{"compound": "KSr3Zn2", "space_group": "P4mm", "method": "PBEsol", "remark": "without LO-TO splitting", "top zone-centre optical mode [1/cm]": 117}
{"compound": "LiZn2InO4", "space_group": "I-42m, No. 121", "method": "r2SCAN+D3(BJ)", "enthalpy of formation [eV per atom]": -1.8}
{"compound": "wurtz-stannite Cu2CdSiS4", "system": "uniaxial strain ε = +0.75% along [010]", "method": "HSE06", "computed bandgap [eV]": 2.4, "lab value": "unstrained Cu2CdSiS4 (wurtz-stannite, Pmn21): band gap = 2.45 eV (300 K, indirect)"}
{"compound": "MgSc2O4", "space_group": "Fd-3m, No. 227", "method": "PBEsol", "isotropic average of the lattice thermal conductivity tensor at room temperature [W m-1 K-1]": 21.58, "orientation-averaged phonon thermal conductivity at room temperature for isotopically pure material [W m-1 K-1]": 21.73}
{"compound": "NiIn2", "space_group": "P4/mmm, No. 123", "method": "AM05", "density of states within about 0.2 eV of the Fermi energy [states/eV per atom]": 0.504, "average Fermi velocity [10⁵ m/s]": 7.303}
{"compound": "Zr4Si2CN", "space_group": "P-3m1, No. 164", "method": "PBEsol", "density of states within about 0.2 eV of the Fermi energy [states/eV per atom]": 0.361, "VRH shear modulus G [GPa]": 101.6, "Hill-averaged Young's modulus [GPa]": 254.2, "c11 [GPa]": 273.8, "c12 [GPa]": 98.82, "c13 [GPa]": 122.6}
{"compound": "Sr2Hg2PAs", "space_group": "P-6m2", "method": "r2SCAN", "density of states within about 0.2 eV of the Fermi energy [states/eV per atom]": 0.423}
{"compound": "Hf4TiS6Se4", "space_group": "P3m1, No. 156", "system": "uniaxial strain ε = +0.5% along [1-100]", "method": "r2SCAN+D3(BJ)", "volume per atom [Å³ per atom]": 23}
{"compound": "tetragonal CaWO4", "system": "shear strain of +1.12% between the [110] and [001] directions", "method": "PBEsol", "lowest zone-center optical phonon frequency (negative if imaginary) [1/cm]": 76.54}
{"compound": "CaThI6", "space_group": "C2/m", "method": "HSE06+D3(BJ)", "K0 [GPa]": 17}
{"compound": "Sc2GeTe", "space_group": "P6_3/mmc, No. 194", "system": "uniaxial strain ε = +2.4% along [11-20]", "method": "PBEsol", "volume per atom [Å³ per atom]": 23}
{"compound": "α-GeTe", "space_group": "R3m, No. 160", "system": "+1% isotropic strain within the (0001) plane", "method": "BLYP", "computed bandgap [eV]": 0.7, "lab value": "unstrained GeTe (R3m): optical gap = 0.5 eV"}
{"compound": "TaRhIrAl", "space_group": "Pmmm, No. 47", "method": "RPA@r2SCAN", "remark": "doubtful: it includes the strain energy of another functional's geometry", "enthalpy of formation [eV per atom]": -0.6}
{"compound": "TaRuCu4", "space_group": "F-43m, No. 216", "method": "r2SCAN", "density of states within about 0.2 eV of the Fermi energy [states/eV per atom]": 0.597, "VRH shear modulus G [GPa]": 81.81, "Hill-averaged Young's modulus [GPa]": 218.6, "c11 [GPa]": 364.4, "c12 [GPa]": 151.2, "c44 [GPa]": 68.47}
{"compound": "ordered Ta0.5Nb2.5V2", "space_group": "Amm2, No. 38", "method": "PET-MAD-S 1.6 (machine-learned potential)", "VRH shear modulus G [GPa]": 20.54, "Hill-averaged Young's modulus [GPa]": 58.72, "maximum zone-centre phonon frequency ω_max of the modelled cell [1/cm]": 225.7, "excess enthalpy over a mechanical mixture of I4/mmm Ta3V2 and I4/mmm Nb3V2 [meV per atom]": 1.499, "νH": 0.429, "longitudinal wave speed cL in a polycrystal [km/s]": 4.394}
{"compound": "ordered Cs0.8K0.2H", "space_group": "R-3m, No. 166", "method": "r2SCAN", "enthalpy of formation [eV per atom]": -0.3}
{"compound": "MgYAgAu", "space_group": "I4/mmm, No. 139", "method": "SCAN", "volume per atom [Å³ per atom]": 20}
{"compound": "ordered Ni5Sn0.5Ge0.5", "space_group": "C2/m, No. 12", "method": "HSE06", "remark": "doubtful: it relaxed to a cell whose proportions differ from the given one's by over 8%", "computed bandgap [eV]": 0.0}
{"compound": "In6N2P2SbAs", "space_group": "P1", "method": "r2SCAN", "lowest zone-center optical phonon frequency (negative if imaginary) [1/cm]": 49.94}
{"compound": "Ga2Al2Te5Se", "space_group": "Cm, No. 8", "method": "r2SCAN+D3(BJ)", "remark": "doubtful", "electron band mass [m_e]": 0.43}
{"compound": "Cd2Fe3Si", "space_group": "R-3m, No. 166", "system": "(0001) biaxial strain, ε∥ = +2.4%, ε⊥ = 0", "method": "PBEsol", "magnetic moment [μ_B/atom]": 1.0}
{"compound": "Sc3Sn", "space_group": "P6_3/mmc, No. 194", "method": "HSE06", "volume per atom [Å³ per atom]": 23}
{"compound": "A15 V3Au", "method": "r2SCAN+SOC", "density of states within about 0.2 eV of the Fermi energy [states/eV per atom]": 1.631}
{"compound": "Cu2Sb-type MnAlGe", "space_group": "P4/nmm", "system": "+2% biaxial strain in the (110) plane, other dimensions held", "method": "PBEsol", "density of states within about 0.2 eV of the Fermi energy [states/eV per atom]": 0.586, "spin polarisation near the Fermi level [%]": -27.89, "maximum local spin moment [μB]": 1.947, "strain energy per atom [meV per atom]": 11.49, "mean in-plane stress σ∥ (positive = tensile) [GPa]": 5.964, "lab value": "unstrained MnAlGe (Cu2Sb type, P4/nmm): ordered moment = 1.7 μB (for Mn, M(I) site)"}